NiPdPtZn [I-4m2, No. 119] by r2SCAN -> imaginary part of the interband dielectric function at 0.5 eV 53, imaginary part of the interband dielectric function at 0.75 eV 30, imaginary part of the interband dielectric function at 1 eV 35, imaginary part of the interband dielectric function at 1.25 eV 29, imaginary part of the interband dielectric function at 1.5 eV 25, imaginary part of the interband dielectric function at 2 eV 27
SrMn₂Sb₂ [P-3m1, No. 164] by r²SCAN+rVV10 shifted to the HSE06 gap -> ordinary refractive index at 589 nm 3.78, refractive index along the c axis at 589 nm 3.99
Cs₂Bi₂PuS₆ [C2/m, No. 12] by r²SCAN+rVV10 -> CBM effective mass 39.00 m_e
Li2B2S7 [C2/c] by r2SCAN -> conduction-band density-of-states effective mass 2.2 m_e, conduction band effective density of states Nc at 300 K 8.3e+19 cm⁻³, spacing of the two lowest CBs 0.23 eV, mh 2.3 m_e, mh* (DOS) 3.3 m_e, VB effective density of states at 300 K 1.5e+20 cm⁻³